First-principles data

| compound | case | functional | remark | oxygen-17 quadrupolar coupling C_Q [MHz] |
|---|---|---|---|---|
| low-density amorphous structure of InGaZnO4 at 5.53 grams per cubic centimetre | O atom (bonded to 2 In and 1 Ga; 2.78 Å from the defect) at an O vacancy holding one H (charge -1; as H on metal; the missing O was bonded to 3 In and 1 Ga; nearest metals Zn at 1.4 Å, In at 1.8 Å, In at 2.3 Å, Ga at 3.0 Å and Ga at 3.5 Å) | LAK on r2SCAN geometries | such values missed their lab check; a learned potential made the glass; metals trap two of the electrons, and in HSE06 such forms are almost never as stable as charge +1; includes a lasting rearrangement of the glass; the sign means little, as η is near 1 | -4.31 |